First-principles data

crystal  symmetry  system  theory  net magnetic moment μ [μ_B/atom]  experiment
Fe3C  P6322  -1.5% biaxial strain in the (0001) plane  DFT (LDA)  1.22  unstrained Fe3C (cementite, Pnma): saturation moment per atom = 1.2 μB (291 K, average per Fe atom at 18 C)